DFT results

compound, case, method, remark, site-averaged initial-state O 1s CLBE shift relative to the same sites without the defect [eV]
amorphous InGaZnO4 with a low mass density of 4.75 g cm⁻³, "12 O atoms (those within 4 Å of the defect) at interstitial H (charge -1; as H on metal; nearest metals Zn at 1.7 Å, In at 1.8 Å, Zn at 2.9 Å, In at 3.2 Å and Ga at 3.3 Å)", r2SCAN meta-GGA, "not checked against measurements; a learned potential made the glass; usually not the lowest form at this charge; without the cell's charged background, about 0.2 eV higher per unit of positive charge", -0.12